Crystal & Space group & Case & Functional & Remark & Defect formation energy [eV] \\
\hline
InAl2AsSb2 & P1 & neutral Sb vacancy (next to 1 Al and 3 In), 48-atom cell, from the pure elements & HSE06 & doubtful: it includes the strain energy of another functional's geometry & 2.25 \\
Y2Pt2Bi & P4/mbm, no. 127 & neutral platinum-on-yttrium antisite defect (PtY), 30-atom cell, from the pure elements & PET-OMAD-S (machine-learned potential) & - & 3.04 \\
HfZr3 & Pmm2, no. 25 & neutral zirconium-on-hafnium antisite defect (ZrHf), 32-atom cell, Hf-rich & PBEsol & - & -0.01 \\
Ni4Ag3In3 & P-3m1 & neutral Ni vacancy (site 2 of 2), 30-atom cell, from the pure elements & PBEsol & - & 0.08 \\
AgHg2InS4 & I-42m & neutral Kr interstitial, 32-atom cell, from the pure elements & PBEsol & - & 2.70 \\
CdZn4SeTe4 & Cm, no. 8 & neutral tellurium monovacancy (VTe) (site 2 of 4), 30-atom cell, from the pure elements & PET-OMat-S (machine-learned potential) & - & 1.76 \\
AgIn3As2S2 & P-4m2, no. 115 & neutral indium monovacancy (VIn) (next to 2 As and 2 S), 32-atom cell, from the pure elements & r²SCAN & - & 3.98 \\
LiFePb2O6 & R3, no. 146 & neutral lead monovacancy (VPb) (site 2 of 2), 40-atom cell, from the pure elements & AM05 & doubtful: it includes the strain energy of another functional's geometry & 3.54 \\
MgScCuZn & F-43m, no. 216 & neutral zinc-on-copper antisite defect (ZnCu), 32-atom cell, from the pure elements & SOGGA & doubtful: it includes the strain energy of another functional's geometry & -0.30 \\
HfTaNi6 & P-6m2, no. 187 & neutral nickel monovacancy (VNi) (site 2 of 2), 24-atom cell, from the pure elements & HSE06 & doubtful: it includes the strain energy of another functional's geometry & 1.83 \\
keatite (SiO2) & - & neutral oxygen monovacancy (VO) (site 3 of 3), 36-atom cell, O-rich & r2SCAN+D3(BJ)-ATM & - & 5.60 \\
HfTi3C2 & P63/mmc, no. 194 & neutral titanium-on-hafnium antisite defect (TiHf), 48-atom cell, from the pure elements & r2SCAN+SOC & doubtful: it includes the strain energy of another functional's geometry & 0.05 \\